formula & space group & functional & result & measured \\
\hline
Cu3VTe2Se2 & Cmm2 & r2SCAN+rVV10 & density 5.89 g/cm³; energy above competing phases 2 meV/atom; cohesive energy 3.88 eV/atom & - \\
AsF$_{5}$Tl$_{2}$ & Cm & r2SCAN+rVV10 & density 7.03 g/cm³; energy above competing phases 12 meV/atom; cohesive energy 3.61 eV/atom & - \\
PdSSn & P2$_{1}$3 & r2SCAN+rVV10 & density 7.36 g/cm³; energy above competing phases -27 meV/atom; cohesive energy 4.23 eV/atom & - \\
S$_{3}$Sc$_{4}$ & Cmmm & r²SCAN & density 3.42 g/cm³; energy above competing phases 10 meV/atom; cohesive energy 5.36 eV/atom; states at Fermi level 0.47 per eV per atom & - \\
Hg3BeSe4 & I-42m & r2SCAN+rVV10 & density 7.58 g/cm³; energy above competing phases 38 meV/atom; cohesive energy 2.49 eV/atom & - \\
bismuth tetrathiophosphate (BiPS$_{4}$) & Ibca & r2SCAN+rVV10 & density 4.27 g/cm³; energy above competing phases -29 meV/atom; cohesive energy 3.45 eV/atom & density = 4.18 g/cm³ (single crystal, directly measured density) \\
alpha-tungsten silicide & - & r2SCAN+rVV10 & density 9.95 g/cm³; energy above competing phases -109 meV/atom; cohesive energy 6.34 eV/atom; states at Fermi level 0.06 per eV per atom & density = 9.86 g/cm³ \\
Th2S3-type Ti2O3 & Pnma & r²SCAN & density 5.30 g/cm³; energy above competing phases -20 meV/atom; cohesive energy 6.74 eV/atom & Ti2O3 (R-3c): cohesive energy = 6.641 eV per atom (heats of formation); Ti2O3 (trigonal, R-3c): density = 4.6 g/cm³ \\
SSc$_{2}$Zn & Cmcm & r2SCAN+rVV10 & density 4.25 g/cm³; energy above competing phases 22 meV/atom; cohesive energy 4.56 eV/atom; states at Fermi level 0.58 per eV per atom & - \\
OScTi & P4/nmm & r²SCAN & density 4.49 g/cm³; energy above competing phases 28 meV/atom; states at Fermi level 0.60 per eV per atom & - \\
Cd$_{31}$Se$_{32}$W & Pm-3m & r²SCAN & density 7.01 g/cm³; energy above competing phases 122 meV/atom; cohesive energy 2.54 eV/atom; states at Fermi level 0.05 per eV per atom & - \\
YGe5 & Cmcm & r²SCAN & density 6.14 g/cm³; energy above competing phases 191 meV/atom; cohesive energy 4.07 eV/atom; states at Fermi level 0.41 per eV per atom & - \\
As$_{3}$Se$_{4}$ & R-3m & r2SCAN+rVV10 & density 5.65 g/cm³; cohesive energy 2.85 eV/atom; states at Fermi level 0.443 per eV per atom & - \\
AgAlSe$_{4}$Zn$_{2}$ & I-42m & r²SCAN & density 5.11 g/cm³; energy above competing phases 10 meV/atom; cohesive energy 3.22 eV/atom & - \\
CuPb$_{3}$Zr$_{5}$ & P6$_{3}$/mcm & r²SCAN & density 9.64 g/cm³; energy above competing phases -43 meV/atom; cohesive energy 4.93 eV/atom; states at Fermi level 0.68 per eV per atom & - \\
Ag2HgSiSe3S & Cm & r2SCAN+rVV10 & density 6.11 g/cm³; energy above competing phases 42 meV/atom; cohesive energy 3.20 eV/atom & - \\